transition-state theory on HSE06-D3(BJ)//r2SCAN+rVV10 gives the etch step (*O)3Si(OH) + HCl(g) → (*O)2SiCl(OH) + *OH (HCl breaking the Si-O back bond) on hydroxylated α-cristobalite SiO2(101) surface with a single-silanol density of 4.9 OH/nm² (1.63 nm² cell) (remark: r2SCAN+rVV10 missed its lab check on barriers) a lg(r/s⁻¹) per free surface site at 25 °C, starting from the gas at a pressure of 1 Torr of -15.6, a lg(r/s⁻¹) per free surface site at 250 °C, starting from the gas at a pressure of 1 Torr of -8.2, a lg(r/s⁻¹) per free surface site at 600 °C, starting from the gas at a pressure of 1 Torr of -4.1, a log10 of the rate coefficient in s⁻¹ for crossing the activation barrier from the adsorbed state, 25 °C of -12.3, a log10 of the rate coefficient in s⁻¹ for crossing the activation barrier from the adsorbed state, 250 °C of -1.9 and a log10 of the rate coefficient in s⁻¹ for crossing the activation barrier from the adsorbed state, 600 °C of 3.6.